Simulation summary

thallium(III) selenide (space group C2/c, monoclinic) was studied in r2SCAN+rVV10 shifted to the HSE06 gap, where its refractive index for 589 nm light polarised parallel to the b-axis equals 3.92, its refractive index at 589 nm at 30° to the c axis equals 4.39 and its principal refractive index at 589 nm (50° from a) equals 6.71.